First-principles data

TASK on r2SCAN geometries predicts that InGaZnO4 (R3m) with H on 1% of the O sites (4.9×10²⁰ cm⁻³) (crystal with Ga and Zn in separate layers, periodic array of neutral dopants, site beside 1 Ga and 3 Zn, at the undoped r2SCAN lattice, no spin-orbit coupling) (remark: not checked against measurements) has a penetration of the Fermi level into the conduction band of 0.661 eV.
r²SCAN predicts that cubic SrTiO3 (Pm-3m) with Ta on 12.5% of the Ti sites (2.1×10²¹ cm⁻³) (periodic array of neutral dopants, at the undoped r2SCAN lattice, no spin-orbit coupling) (remark: not checked against measurements; forms that distort the whole host were lower) has a penetration of the Fermi level into the conduction band of 0.241 eV.
LAK on r2SCAN geometries predicts that InGaZnO4 (R3m) with Ge on 4% of the Ga sites (4.9×10²⁰ cm⁻³) (crystal with Ga and Zn in separate layers, periodic array of neutral dopants, at the undoped r2SCAN lattice, no spin-orbit coupling) (remark: not checked against measurements) has a penetration of the Fermi level into the conduction band of 0.763 eV.
TASK on r2SCAN geometries predicts that Cl-substituted ZnTe (F-43m, 1.56% Cl occupancy on the Te site, 2.8×10²⁰ cm⁻³) (ordered doping with neutral centers, lattice parameters constrained to undoped r2SCAN+rVV10 values, excluding spin-orbit coupling) (remark: not checked against measurements; the sampled k-points may miss some valleys) has a Fermi energy measured from the bottom of the conduction band in the dopant-free host with as many added electrons and a uniform neutralizing background of 0.389 eV.
HSE06 on r2SCAN geometries gives GaP (F-43m) with Se on 3.12% of the P sites (7.7×10²⁰ cm⁻³) (periodic array of neutral dopants, at the undoped r2SCAN lattice, no spin-orbit coupling) (remark: not checked against measurements; the sampled k-points may miss some valleys) a penetration of the Fermi level into the conduction band of 0.244 eV.
LAK on r2SCAN geometries gives R3m-structured InGaZnO4 with 7.7×10²⁰ Br atoms per cubic centimeter in place of 1.56% of its O atoms (Ga and Zn on distinct layers, neutral supercell dopants, site coordinated by 1 Ga + 3 Zn, host r2SCAN lattice constants, SOC neglected) (remark: not checked against measurements) an EF − EC (rigid-band approximation, undoped host at the same electron concentration) of 0.971 eV and a Fermi-level density of states N(EF) for the same number of electrons in rigid host bands of 1.5e+21 per eV per cm³.
r²SCAN predicts that Se-doped BAs (F-43m, 6.25% of As sites substituted, 2.3×10²¹ cm⁻³) (neutral dopants on a regular lattice, r2SCAN cell of the dopant-free crystal, SOC off) (remark: not checked against measurements) has a penetration of the Fermi level into the conduction band of 0.417 eV.
r²SCAN predicts that Te-doped GaP (F-43m, 6.25% of P sites substituted, 1.5×10²¹ cm⁻³) (neutral dopants on a regular lattice, r2SCAN cell of the dopant-free crystal, SOC off) (remark: not checked against measurements; the sampled k-points may miss some valleys) has a penetration of the Fermi level into the conduction band of 0.374 eV.